First-principles data

* TaS2, sheet: DFT (LDA) work function 6.16 eV
* CuO, sheet: MS2 work function 4.64 eV
* NbMoS3Se, sheet, -0.75% uniaxial strain along a shortest lattice vector: DFT-PBE (remark: doubtful) work function 5.97 eV
* Hf3TaS6Se2, sheet, +6% biaxial strain in its plane: DFT-PBE work function 5.23 eV